Calculated properties

| formula | space group | system | theory | remark | result |
|---|---|---|---|---|---|
| IrO2 | P42/mnm, tetragonal | Co diffusing by the vacancy mechanism, substituting for Ir, as a complex with a vacant Ir site | HSE06 on r2SCAN geometries | a hybrid on so coarse a k-mesh is unreliable in a metal | Co magnetic moment at the saddle point 3.09 μB |
| Cu | Fm-3m | Co-Ti pair (Co on Cu's site and Ti on Cu's site), 108-site supercell, 3.60 Å apart, on lattice sites 3.57 Å apart, sharing 4 host neighbours | r2SCAN | a lower filling of the d orbitals may be missing | atomic magnetic moment of cobalt 1.87 μB; atomic magnetic moment of titanium 0.01 μB |